Calculated properties

ordered Ga0.5Al0.5PO4 (C2)
functional: HSE06+D3
ΔH_f: -2.51 eV per atom